Computed values

compound; symmetry; functional; remark; result
LiCuU2O2Se2; P-4m2; DFT-r2SCAN; -; total magnetic moment per atom 0.0 Bohr magnetons per atom
Sr₃AgBiO₆; R3̄c; DFT-r2SCAN; -; VB1–VB2 splitting 0.00 eV
Ti6AgSn; P-6m2; DFT-r2SCAN; -; total magnetic moment per atom 0.0 Bohr magnetons per atom
Zr₂IrPt₃Si₄; P4̄m2; DFT-r2SCAN; metallic, and in good metals electrons carry most of the heat; "Pugh's ratio B/G 2.15; P-wave velocity VP 5.46 km s⁻¹; transverse elastic wave velocity vt 2.92 km s⁻¹; average acoustic velocity 3.26 km s⁻¹; Debye temperature TD 386 K; minimal lattice thermal conductivity (k_min) 0.99 W/(m K)"